Within HSE06, SnBeAs2 (space group Pna21) is found to have a theoretical smallest direct band-gap energy Eg,dir of 1.25 eV and a theoretical band-gap energy (incl. SOC) of 1.00 eV.

high-pressure clinoenstatite (MgSiO3) (space group C2/c) was studied in HSE06, where its theoretical smallest direct band-gap energy Eg,dir equals 6.81 eV, its density equals 3.27 g cm⁻³ and its energy above the lowest-energy combination of other phases equals 17 meV/atom. In the lab, MgSiO3 (enstatite, Pbca) shows a band gap of 8.8 eV (300 K, normal-incidence specular reflectance) and a density of 3.194 g/cm³ (298 K, X-ray diffraction).

Within HSE06, ZnNa2GeO4 (space group Pc) is found to have a theoretical smallest direct band-gap energy Eg,dir of 4.62 eV.

Si4N5 (space group C2/m) was studied in HSE06, where its theoretical smallest direct band-gap energy Eg,dir equals 4.31 eV.